[r²SCAN] CaCd2In2P4 in P-3m1, No. 164: net magnetization = 0.00 μB/atom
[r²SCAN] KNa5Nb2O8 in P-4: net magnetization = 0.00 μB/atom
[r2SCAN+rVV10] Na6BiSb in P4/nmm: net magnetization = 0.00 μB/atom
[r²SCAN] LiZr2Tc in Fm-3m, No. 225: net magnetization = 0.00 μB/atom
[r²SCAN] CaMnGe in P4/nmm, No. 129: net magnetization = 0.00 μB/atom
[r²SCAN] SrBiSbO6 in P312: net magnetization = 0.00 μB/atom
[HSE06+D3] PdPt2S6 in P-31m, No. 162: net magnetization = 0.00 μB/atom
[r²SCAN] ZrTi4CoSb2 in I4/mcm, No. 140: net magnetization = 0.37 μB/atom